Computed values

crystal & case & method & remark & isotropic ¹¹⁵In hyperfine coupling [MHz] & principal ¹¹⁵In hyperfine value (smallest in size) [MHz] & principal ¹¹⁵In hyperfine value (middle in size) [MHz] & principal ¹¹⁵In hyperfine value (largest in size) [MHz] \\
\hline
InGaZnO$_{4}$ (amorphous, low density, 4.75 g/cm³) & In atom (neighbours O at 2.05, 2.08, 2.09 and 2.13 Å; H at 2.33 Å; nearest metal Ga at 3.08 Å; 2.27 Å from the defect) at an O vacancy holding one H (charge 0; as H on metal; the missing O was bonded to 2 In and 1 Ga; nearest metals Ga at 1.8 Å, In at 2.3 Å, Zn at 2.9 Å, In at 3.0 Å and Ga at 3.1 Å) & HSE06 on r²SCAN geometries & not checked against measurements; a learned potential made the glass; this method's Ga and In couplings were 30 to 70% too small in two measured radicals; the isotropic part lacks core polarization; this form is never the stable one in HSE06 & 74.7 & 72.8 & 73.2 & 78.0 \\
In-Ga-O in the amorphous phase (In:Ga at. ratio 1:2) & In atom (neighbours O at 2.11, 2.13, 2.25, 2.26, 2.27 and 2.50 Å; nearest metal Ga at 3.10 Å; 4.33 Å from the defect) at an O vacancy holding one H (charge 0; as H on metal; the missing O was bonded to 4 Ga; nearest metals Ga at 1.7 Å, Ga at 2.0 Å, Ga at 2.1 Å, Ga at 2.1 Å and Ga at 3.3 Å) & HSE06 on r²SCAN geometries & not checked against measurements; a learned potential made the glass; this method's Ga and In couplings were 30 to 70% too small in two measured radicals; the isotropic part lacks core polarization; this form is never the stable one in HSE06 & 164 & 160 & 160 & 171 \\
a-In–Ga–Zn–O with cation ratio In:Ga:Zn = 1:2:1 & In atom (neighbours O at 2.16, 2.20, 2.22, 2.23 and 2.26 Å; H at 2.34 Å; nearest metal Zn at 3.14 Å; 1.89 Å from the defect) at an O vacancy holding one H (charge 0; as H on metal; the missing O was bonded to 1 In, 2 Ga and 1 Zn; nearest metals Ga at 1.8 Å, In at 1.9 Å, Zn at 2.6 Å, Ga at 2.6 Å and In at 3.6 Å) & HSE06 on r²SCAN geometries & not checked against measurements; a learned potential made the glass; this method's Ga and In couplings were 30 to 70% too small in two measured radicals; the isotropic part lacks core polarization; this form is never the stable one in HSE06 & 1171 & 1124 & 1124 & 1265 \\
a-In–Ga–Zn–O with cation ratio In:Ga:Zn = 2:1:1 & In atom (neighbours O at 2.09, 2.10, 2.10, 2.14 and 2.17 Å; nearest metal Zn at 3.02 Å; 4.47 Å from the defect) at an O vacancy holding one H (charge 0; as H on metal; the missing O was bonded to 1 In, 1 Ga and 1 Zn; nearest metals Ga at 1.7 Å, Zn at 1.9 Å, In at 2.5 Å, In at 3.7 Å and In at 3.9 Å) & DFT-r2SCAN & not checked against measurements; a learned potential made the glass; it may ionize in a larger cell; this method's Ga and In couplings were 30 to 70% too small in two measured radicals; the isotropic part lacks core polarization; this form is never the stable one in HSE06 & 54.8 & 52.7 & 53.0 & 58.5 \\
amorphous In-Ga oxide (In:Ga = 2:1) & In atom (neighbours O at 2.06, 2.25, 2.27, 2.43 and 2.48 Å; H at 2.16 Å; nearest metal Ga at 2.99 Å; 1.9 Å from the defect) with the most spin in its sphere at an O vacancy with one H 2.7 Å away (charge 0; as H on metal; the missing O was bonded to 2 In and 2 Ga; the metals nearest to the vacant site are In at 1.9 Å, Ga at 2.1 Å, In at 2.2 Å, Ga at 2.5 Å and Ga at 3.6 Å) & LAK on r²SCAN geometries & not checked against measurements; a learned potential made the glass; the isotropic part lacks core polarization; this form is never the stable one in HSE06 & 2950 & 2879 & 2882 & 3090 \\
amorphous In-Ga oxide (In:Ga = 3:1) & In atom (neighbours O at 2.08, 2.09, 2.10, 2.14 and 2.20 Å; nearest metal In at 3.16 Å; 4.67 Å from the defect) at an O vacancy (charge +1; the missing O was bonded to 2 In and 1 Ga; nearest metals Ga at 1.7 Å, In at 2.3 Å, In at 2.4 Å, In at 3.1 Å and Ga at 3.5 Å) & LAK on r²SCAN geometries & not checked against measurements; a learned potential made the glass; the isotropic part lacks core polarization; this form is never the stable one in HSE06 & 42.8 & 40.4 & 40.9 & 47.2 \\
amorphous In-Zn oxide (In:Zn = 2:1) & In atom (neighbours O at 2.07, 2.13, 2.15, 2.18 and 2.22 Å; nearest metal In at 2.93 Å; 5.6 Å from the defect) at an O vacancy holding one H (charge 0; as H on metal; the missing O was bonded to 3 In; nearest metals In at 1.8 Å, In at 2.3 Å, In at 2.3 Å, Zn at 3.1 Å and In at 3.5 Å) & LAK on r²SCAN geometries & not checked against measurements; a learned potential made the glass; it may ionize in a larger cell; the isotropic part lacks core polarization; this form is never the stable one in HSE06 & 40.2 & 38.6 & 38.8 & 43.1 \\
In-Zn-O in the amorphous phase (In:Zn at. ratio 1:3) & In atom (neighbours O at 2.15, 2.17, 2.17, 2.18, 2.26 and 2.37 Å; nearest metal Zn at 2.96 Å; 7.48 Å from the defect) at an O vacancy holding one H (charge 0; as H on metal; the missing O was bonded to 2 In and 2 Zn; nearest metals In at 2.0 Å, Zn at 2.1 Å, Zn at 2.3 Å, In at 2.6 Å and Zn at 2.7 Å) & DFT-r2SCAN & not checked against measurements; a learned potential made the glass; it may ionize in a larger cell; this method's Ga and In couplings were 30 to 70% too small in two measured radicals; the isotropic part lacks core polarization; this form is never the stable one in HSE06 & 88.6 & 88.2 & 88.5 & 89.0 \\
amorphous In-Ga-Zn oxide (In:Ga:Zn = 2:3:1) & In atom (neighbours O at 2.09, 2.12, 2.15, 2.18, 2.32 and 2.36 Å; nearest metal In at 2.99 Å; 4.01 Å from the defect) at an O vacancy with one H 3.0 Å away (charge 0; as H on metal; the missing O was bonded to 2 In, 1 Ga and 1 Zn; the metals nearest to the vacant site are In at 1.9 Å, In at 2.0 Å, In at 2.6 Å, In at 2.9 Å and In at 3.4 Å) & LAK on r²SCAN geometries & not checked against measurements; a learned potential made the glass; the structure isn't a minimum in HSE06; the isotropic part lacks core polarization; this form is never the stable one in HSE06 & 51.3 & 50.6 & 51.3 & 52.1 \\
amorphous In-Ga-Zn oxide (In:Ga:Zn = 1:3:6) & In atom (neighbours O at 2.06, 2.14, 2.16, 2.18 and 2.25 Å; nearest metal Zn at 3.04 Å; 5.19 Å from the defect) at an O vacancy with one H 4.0 Å away (charge 0; as H on metal; the missing O was bonded to 1 Ga and 3 Zn; the metals nearest to the vacant site are Zn at 1.6 Å, Zn at 1.7 Å, Zn at 1.8 Å, Zn at 3.5 Å and Zn at 3.5 Å) & HSE06 on r²SCAN geometries & not checked against measurements; a learned potential made the glass; this method's Ga and In couplings were 30 to 70% too small in two measured radicals; the isotropic part lacks core polarization; this form is never the stable one in HSE06 & 36.8 & 34.8 & 35.2 & 40.5 \\
a-In–Ga–Zn–O with cation ratio In:Ga:Zn = 1:1:2 & In atom (neighbours O at 2.07, 2.11, 2.14, 2.15 and 2.35 Å; nearest metal Zn at 3.04 Å; 4.22 Å from the defect) at an O vacancy holding one H (charge 0; as H on metal; the missing O was bonded to 1 In, 1 Ga and 1 Zn; nearest metals In at 2.0 Å, Zn at 2.2 Å, Ga at 2.4 Å, Zn at 3.1 Å and Zn at 3.2 Å) & HSE06 on r²SCAN geometries & not checked against measurements; a learned potential made the glass; it may ionize in a larger cell; this method's Ga and In couplings were 30 to 70% too small in two measured radicals; the isotropic part lacks core polarization; this form is never the stable one in HSE06 & 124 & 119 & 120 & 134 \\
a-In–Ga–Zn–O with cation ratio In:Ga:Zn = 5:1:6 & In atom (neighbours O at 2.09, 2.19, 2.26 and 2.30 Å; nearest metal Zn at 2.90 Å; 1.79 Å from the defect) with the most spin in its sphere at an O vacancy with one H 2.4 Å away (charge 0; as H on metal; the missing O was bonded to 2 In and 2 Zn; the metals nearest to the vacant site are In at 1.8 Å, In at 2.0 Å, In at 2.5 Å, Zn at 2.5 Å and Zn at 2.8 Å) & HSE06 on r²SCAN geometries & not checked against measurements; a learned potential made the glass; it may ionize in a larger cell; this method's Ga and In couplings were 30 to 70% too small in two measured radicals; the isotropic part lacks core polarization; this form is never the stable one in HSE06 & 2856 & 2786 & 2792 & 2990 \\
In-Zn-O in the amorphous phase (In:Zn at. ratio 1:1) & In atom (neighbours O at 2.12, 2.15, 2.16, 2.18 and 2.23 Å; nearest metal Zn at 3.01 Å; 4.53 Å from the defect) at an O vacancy holding one H (charge 0; as H on metal; the missing O was bonded to 1 In and 2 Zn; nearest metals Zn at 1.6 Å, In at 2.1 Å, Zn at 2.3 Å, In at 2.9 Å and Zn at 3.4 Å) & HSE06 on r²SCAN geometries & not checked against measurements; a learned potential made the glass; this method's Ga and In couplings were 30 to 70% too small in two measured radicals; the isotropic part lacks core polarization; this form is never the stable one in HSE06 & 78.8 & 73.0 & 73.4 & 90.0 \\